RuO2 [Pa-3], (110) surface, 3.4 Å film
functional: DFT-PBEsol
work function: 5.22 eV
measured: RuO2 (P42/mnm): work function 4.9 eV

Nb2AsP(010) [#44], 3.4 Å thick layer
functional: DFT-PBE
surface energy: 1.79 J/m²

AlGa3SrBa [#156], La_Sr, sublattice concentration 1/4
functional: DFT-PBEsol
substitution energy: -0.42 eV

B2 caesium bromide(110), 18.0 Å thick layer
functional: DFT-PBEsol
surface energy: 0.15 J/m²

Ni3Fe2Mn [#47]
functional: DFT-PBEsol
net magnetic moment: 1.40 μB per atom

zincblende zinc monosulfide [#216]
functional: HSE06@PBE
calculated band gap: 3.15 eV
measured: band gap 3.68 eV (cubic, 298 K)

LiNa3C4 [#25]
functional: DFT-PBE
mean electron effective mass: 0.81 electron masses

Pt2GeSi(100) [#51], 7.3 Å thick layer
functional: vdW-DF-C09
work function: 4.99 eV

GaInLi3(11-20) [#160], 4.5 Å thick layer
functional: DFT-PBEsol
work function: 3.49 eV

C15 Rh2Y, La_Y, 12.5% La substitution
functional: DFT-PBE
density of states within about 0.4 eV of the Fermi level: 0.695 states/eV per atom

GeSiO4 [#47], neutral v_O (next to 1 Ge and 2 Si), 36-atom host supercell, chemical potentials taken from the elemental phases
functional: SevenNet-l3i5 (machine-learned potential)
formation energy: 4.40 eV

PdIr2PtGe2Si2 [#6]
functional: MACE-MPA-0 (machine-learned potential)
shear modulus (Hill average): 67.91 GPa
Young's modulus (Hill average): 180.3 GPa
highest zone-centre vibration of the computed cell: 356.7 cm⁻¹
energy of mixing from PtPd3Ge2Si2 and PtIr3Ge2Si2 in the Pm structure: -7.268 meV/atom
Poisson's ratio (Hill average): 0.327
longitudinal speed of sound in a polycrystal: 4.716 km/s

rhombohedral chromic chloride, neutral v_Cl, supercell of 32 atoms
functional: HSEsol
calculated gap between filled and empty levels: 0.446 eV
net spin moment of the cell: 1 μB
largest spin moment on one atom: 3.581 μB

wurtzite AlN [P63mc], Sn substituting for Al, 1 in 24
functional: DFT-PBEsol
lattice constant a: 3.132 Å
lattice constant c: 5.039 Å
mean distance from the doped site to its 4 nearest neighbours: 2.154 Å
change in volume per atom: 2.307 %

CdCl2-type NiCl2 [R-3m], sheet, 2 layers
functional: CHGNet 0.3.0+D3(BJ) (machine-learned potential)
cleavage energy: 0.27 J/m²

TiTa2C3(001) [#71], 14.0 Å thick layer
functional: DFT (LDA)
remark: doubtful: it includes the strain energy of another functional's geometry
surface energy: 4.17 J/m²